First-principles data

orthorhombic Ce4N2Te3 [Pnma]
functional: r2SCAN+rVV10
saturation magnetization: 0.19 T

tetragonal MoPt6Zn [P4/mmm]
functional: r2SCAN
average interband contribution to Im(ε) in the 800–2500 nm range: 60

tetragonal LaY5Ag4 [P4/mmm]
functional: r2SCAN
ε2^inter(0.5 eV): 83
ε2^inter(0.75 eV): 59
ε2^inter(1 eV): 29
ε2^inter(1.25 eV): 19
ε2^inter(1.5 eV): 14
ε2^inter(2 eV): 11

BaAu3Ga2 [Cmcm]
functional: r2SCAN
calculated Eg (with SOC): 0.00 eV

monoclinic BeSnAsP [Cc]
functional: r2SCAN
5s-projected electron count per Sn site in the occupied bands: 1.3
normalized first moment of the occupied Sn 5s projected density of states about the VBM: -7.97 eV
5p-projected electron count per Sn site in the occupied bands: 2.2
4s-projected electron count per As site in the occupied bands: 1.4
normalized first moment of the occupied As 4s projected density of states about the VBM: -10.96 eV
4p-projected electron count per As site in the occupied bands: 3.6

orthorhombic ZrAl5 [Cmmm]
functional: r2SCAN
ε2^inter(3 eV): 22
ε2^inter(5 eV): 9.2

triclinic YbMoO4Cl [P-1]
functional: r2SCAN
C24: -0.7 GPa
C25: 5.0 GPa
C26: -15.9 GPa
C34: -3.5 GPa
C35: 2.8 GPa
C36: 11.7 GPa

trigonal SrMgGa2Al2 [P-3m1]
functional: r2SCAN
absorption cross section per unit volume of a small sphere in water from 400 to 700 nm: 12 μm²/μm³
absorption cross section per unit volume of a small sphere in water from 700 to 1350 nm: 5.4 μm²/μm³